Computed values

With optB86b-vdW, we obtain for a sheet of TaWMoS6 a density of states within about 0.2 eV of the Fermi energy of 0.343 states/eV per atom.
With DFT-PBEsol, we obtain for VFe2Si (space group Fm-3m) (on the lattice of MnFe2Si) a density of states within about 0.2 eV of the Fermi energy of 0.909 states/eV per atom, a mean Fermi speed of 1.687 10⁵ m/s, a spin polarization near E$_F$ of 78.34 %, an elastic stiffness coefficient c$_{12}$ of 275.4 GPa, an elastic stiffness coefficient c$_{44}$ of 142.5 GPa and a maximum site-projected spin moment of 0.427 μB.
Calculations on Fe2PtNi (space group Cmmm) (-3% uniaxial strain along [001]) with DFT-PBEsol yield a density of states within about 0.2 eV of the Fermi energy of 0.633 states/eV per atom, a mean Fermi speed of 4.362 10⁵ m/s, a spin polarization near E$_F$ of -44.88 % and a maximum site-projected spin moment of 2.773 μB.
Calculations on CsKMoF$_6$ (space group F$\bar{4}$3m) with PW91 yield a density of states within about 0.2 eV of the Fermi energy of 0.819 states/eV per atom, a spin polarization near E$_F$ of 100 % and a maximum site-projected spin moment of 1.635 μB.